Calculated properties

tetragonal Cs₂PdHgBr₆ (space group No. 139) | HSE06 | formation energy: -1.19 eV/atom
cubic SrCu₃Sn₄O₁₂ (space group No. 204) | PBEsol | formation energy: -1.54 eV/atom
LuCu2GeP (space group I4mm) | PET-OMat-S (machine-learned potential) | formation energy: -0.49 eV/atom
tetragonal Fe₃B (space group No. 121) | PBEsol | formation energy: -0.26 eV/atom
Sr4In2C (space group I41/amd) | SevenNet-l3i5 (machine-learned potential) | formation energy: -0.08 eV/atom
BaMgAu (space group P-62m) | r2SCAN+D4 (remark: doubtful: it includes the strain energy of another functional's geometry) | formation energy: -0.56 eV/atom
cubic Li₉NSe₃ (space group No. 221) | HSE06 | formation energy: -1.09 eV/atom
triclinic Ag₈SiGe₃S₁₂ (space group No. 1) | PBEsol | formation energy: -0.26 eV/atom